Crystal	Symmetry	System	Theory	Result
NiH	Fm-3m	-	r²SCAN	magnetic moment per atom 0.0 Bohr magnetons per atom
NV⁻ in diamond (ε = (−1.8, −1.8, −1.8)%, [¹³C] = 3.55%)	-	-	r²SCAN with core polarisation	isotropic ¹³C hyperfine coupling constant A_iso at C1 156 MHz
Sr3Sn4S7	#8	-	r²SCAN+rVV10	ρ_calc 4.36 g cm⁻³; signed distance to the hull of all other phases (positive above) 53 meV/atom; cohesive energy Ec 4.26 eV/atom
Ca2Ir5B2As	#127	-	r²SCAN	cell volume per atom 14 Å^3/atom
half-Heusler ThNiSn (110) surface	-	treated as non-magnetic	r²SCAN+rVV10	work function φ 3.5 eV
LiAu(IO3)4	C2	-	r²SCAN	ΔEf -0.4 eV/atom
Ba2MnFeO6	Amm2	gap: HSE06, wavelength: 589, thickness: 500	r²SCAN+U with independent particles and HSE06's gap, where absorption reaches 1 per μm	photon energy at which the absorption coefficient reaches 1 μm⁻¹ 1.68 eV
Mg2Ni3Si	R-3m	-	r²SCAN	ΔEf -0.4 eV/atom